crystal  space group  system  functional  calculated band gap [eV]
ScGe (scandium monogermanide)  Pnma  (001) facet, film 10.8 angstroms in thickness  WC  0.00
Zn2Ir3Y3Mg (010) surface  Amm2  film 6.1 angstroms in thickness  HSE12s  0.00